First-principles data

In$_3$AlSb$_4$ (Cm) (Cm configuration, 33% heteroatomic pairs) was studied in DFT (PBEsol), where its ΔE relative to the Cm ordered structure (42% unlike pairs) equals 0.606 meV/atom.